First-principles data

crystal  symmetry  case  method  remark  result
Ge–H bond cleavage by F⁻ in the germanium cluster model Ge(GeH3)2(OH)–H in aqueous solution  -  3 additional explicit water molecules, 1 M etchant, associative pathway, not the lowest path found  ωB97M-V/C-PCM//B3LYP-D4  this method missed its lab check; rough, as a constrained structure stands in for a saddle; ωB97M-V's barriers for Ge and SiGe are far above those from measured etch rates  Gibbs energy barrier at 25 °C (largest rise from the reactants or any minimum reached first) 137.5 kJ/mol
Hf on Ta's site in amorphous TaN  -  mean over sites  PBEsol on r2SCAN geometries  not checked against measurements; a learned potential made the glass  substitution energy (against bulk Hf and bulk Ta) -0.88 eV
aqueous [Co(OH)4]²⁻  -  tetrahedral, quartet  B3LYP-D4/C-PCM with 12 explicit outer waters  -  mean bond length from Co to hydroxide 1.996 Å; mean number of hydrogen bonds donated to the outer waters 3.3; mean number of hydrogen bonds accepted from the outer waters 8
La-substituted SrTiO3 perovskite (2 La replacing Sr, 1 Sr vacancy, 8-f.u. cell)  -  lowest arrangement found, stress-free, space group P-4m2, pseudocubic axes a ≤ b ≤ c, single domain at 0 K and fixed strain  r2SCAN+rVV10 with PBEsol's Born charges and ε∞  this method missed its lab check; omits the quantum motion that keeps real SrTiO3 non-polar  permittivity between fields of ±1 MV/cm (along c) 201; polarization induced by 1 MV/cm (along c) 17.69 μC/cm²; energy density stored at 1 MV/cm (along c) 6.27 J/cm³
non-crystalline Ga-Zn oxide of metal composition Ga:Zn = 1:5  -  Zn atom (bonded to 4 O at 1.93 to 2.07 Å), pristine structure from quench run 1  LAK on r2SCAN geometries  such values missed their lab check; a learned potential made the glass  quadrupole coupling C_Q of ⁶⁷Zn 13.5 MHz
L12 NbZn3  Pm-3m  (111) top surface, current in that plane and perpendicular to [10-1], single crystal with fully diffuse surfaces  r2SCAN + a Boltzmann size-effect model  not checked against measurements; its bulk resistivity comes from a calculation that missed its lab check  thin-film resistivity at 295 K (5 nm thick) 21.8 μΩ cm; thin-film resistivity at 295 K (10 nm thick) 17.2 μΩ cm; thin-film resistivity at 295 K (20 nm thick) 14.5 μΩ cm
Zr at the Cu/β-Si3N4 coincidence phase boundary, (111) plane of Cu against (0001) plane of β-Si3N4  -  solute coverage 1 atom per 0.50 nm², 9:1 coincidence cell, 0° rotation, Si3N4 strained -0.3% and -0.3%  GGA-PBEsol  the same calculation in r2SCAN missed its lab check; an idealized interface, with no sites tried inside the Si3N4; the conductor would break within itself first; the fracture surfaces are metastable; includes a transfer of charge that parted faces wouldn't have  Rice-Wang change in the work of separation per solute atom (negative if embrittling) (solute on the Si3N4 fracture surface) -1.13 eV
vacancy on an outer site of N in free-standing monolayer MoSi2N4  -  -  r2SCAN+rVV10  not checked against measurements  formation energy when neutral (from N2 gas) 5.69 eV
decomposition CHNH* → CNH* + H* over MnP-structured RhSi (011), Si termination, axes b < a < c  -  -  rev-vdW-DF2  not checked against measurements  reaction energy (each species adsorbed separately) 0.64 eV
4H-carborundum  -  copper at an interstitial site, 4H polytype, charge +1, atom: Cu with 4 C at 1.96 to 1.97 Å and 6 Si at 2.30 Å, part of the defect  r2SCAN ΔSCF  such values missed their lab check, which had only other elements  core-level Cu 2p binding-energy shift (relative to Cu on Si's site at charge -3) 4.82 eV; initial-state part of the Cu 2p shift (relative to Cu on Si's site at charge -3) 4.47 eV; final-state (screening) part of the Cu 2p shift (relative to Cu on Si's site at charge -3) 0.35 eV
Ta2N  P-3m1  randomly placed Ti atoms on Ta sites, 12.1 per 100 lattice sites, or 18% of the Ta sites  GGA-PBEsol  -  root-mean-square displacement of the atoms from their lattice sites 0.03 Å; largest principal strain against the perfect crystal at equal volume (in any cell, uncertain by up to 2 points) 0.5 %
zinc blende AlN with La on 16.7% of the cation sites  -  stress-free, one quasi-random Al40La8N48 cell  HSE06 on r2SCAN+rVV10 geometries  not checked against measurements  highest filled level relative to the wurtzite phase's (aligned at the anions) -0.27 eV; lowest empty level relative to the wurtzite phase's (aligned at the anions) 0.08 eV
the aqueous cleavage of the Si-Cl bond of SiCl3-Cl by water (helped by HF)  -  3 further explicit waters, etchant at 1 mol/L, associative path  ωB97M-V/SMD//B3LYP-D4  this method missed its lab check  electronic energy of the reactant complex relative to the separated reactants -16.5 kJ/mol; electronic energy of the first transition state relative to the separated reactants (Si-F forms and H transfer) -2.0 kJ/mol; electronic energy of the first intermediate relative to the separated reactants (adduct) -60.8 kJ/mol; electronic energy of the second transition state relative to the separated reactants (Si-O forms) -42.6 kJ/mol; electronic energy of the second intermediate relative to the separated reactants (adduct) -73.4 kJ/mol; electronic energy of the third transition state relative to the separated reactants (Si-F breaks and 2 H transfers) -10.3 kJ/mol
clean (111) facet of Cu  -  reaction Si(nBu)(OH)3 → C4H11O3Si* + H* (by O-H scission; Si(nBu)(OH)3 = butyltrihydroxysilane), 0.88 nm² periodic slab, gas held at 10 Pa  transition-state theory on r2SCAN+rVV10  this method missed its lab check on sticking probabilities; assumes that the H is carried off; crowded by its periodic images  log10 of the net rate per site in s⁻¹, ignoring competing reactions (150 °C) 2.5; log10 of the net rate per site in s⁻¹, ignoring competing reactions (250 °C) 1.7; log10 of the net rate per site in s⁻¹, ignoring competing reactions (350 °C) 1.2; log10 of the net rate per site in s⁻¹, ignoring competing reactions (450 °C) 0.8
NbBr5 + SiH3N(CH3)2 → Nb(N(CH3)2)Br4 + SiH3Br (ligand exchange, gas phase)  -  -  PW6B95-D3(BJ)//ωB97X-D3(BJ)  not checked against measurements  reaction enthalpy at 298 K -41.0 kJ/mol
gas-phase dissociative ionization e⁻ + NtBu → tBu⁺ + N + 2 e⁻  -  parent molecule: tert-butylnitrene  B2GP-PLYP-D3(BJ)//ωB97X-D3(BJ)  not checked against measurements  thermochemical threshold energy at 0 K 9.68 eV
flake-C10 adsorbed on Ir(111)  -  flake-C10: two fused rings of six bare carbon atoms  r2SCAN+rVV10//rev-vdW-DF2  the same calculation in rev-vdW-DF2 missed its lab check  formation energy (against CH4(g) and H2(g)) 19.28 eV
decomposition of the MoH adsorbate to Mo and H adatoms on molybdenum (111)  -  -  rev-vdW-DF2  -  Mo-H distance in the transition state (breaking bond) 3.06 Å; magnitude of the transition state's imaginary frequency (rigid slab) 155 cm-1; net Bader charge on the adsorbate in the transition state -0.53 e; zero-point correction to the forward barrier -0.05 eV
InP  F-43m  Zr on In's site at the antiphase boundary on (110), after sliding sideways from the ideal structure, charge +1  HSE06 on r2SCAN geometries  not checked against measurements; the reference site may not be converged  segregation energy (on the site nearest the fault plane, negative if bound) 0.849 eV; segregation energy (on the lowest site near the fault, negative if bound) -0.015 eV
uncovered (0001) face of cobalt  -  surface Co atom (bonded to 9 Co, and to Cl and Mo of the adsorbate; 0.1 Å above the adsorbate-free surface's top heavy atom) beside reacted MoO2Cl2 (split into ClMoO2 (on Co) and Cl (on Co)), θ = 1.19 nm⁻²  r2SCAN on r2SCAN+rVV10 geometries  other products may be lower  Bader charge of Co (ground state) 0.11 e; Bader charge of Co (with the core hole, counting its charge) 0.00 e; local spin moment of Co (ground state) 1.85 μB; local spin moment of Co (with the core hole) 0.51 μB
gaseous AlMe2(acac)  -  name: (acetylacetonato)dimethylaluminium  ωB97X-D3(BJ)  -  Hirshfeld charge on the Al atom 0.50 e; Hirshfeld charge on each methyl ligand -0.23 e; Hirshfeld charge on the acetylacetonato ligand -0.06 e
amorphous 2:1:1 indium-gallium-zinc oxide  -  O atom (bonded to 2 In and 1 Ga at 1.82 to 2.13 Å), pristine structure from quench run 5  r2SCAN with semicore states  such values missed their lab check; a learned potential made the glass  quadrupole coupling C_Q of ¹⁷O 5.00 MHz
SiCl2/t-WSi2(112) (Si-terminated)  -  -  rev-vdW-DF2  this method missed its lab check on binding energies  harmonic free energy of adsorption at 10 Pa (200 °C) -0.87 eV; harmonic free energy of adsorption at 10 Pa (300 °C) -0.61 eV; harmonic free energy of adsorption at 10 Pa (400 °C) -0.35 eV
gaseous Co(SiH2Cl)(tmeda)Cl  -  tmeda: tetramethylethylenediamine  PW6B95-D3(BJ)//ωB97X-D3(BJ)  -  energy of the doublet relative to the quartet 35.7 kJ/mol